{"formula": "Mg3MnO2(BO3)2 (11-1)", "sg": "C2/m", "case": "O termination above O and O, from the bulk band edges", "xc": "HSE06", "ionization energy [eV]": 7.42}
{"formula": "CaIn2P2 (10-10)", "sg": "P63/mmc", "case": "In (out of InP) termination above P (out of InP) and Ca, from the bulk band edges", "xc": "HSE06", "ionization energy [eV]": 3.09}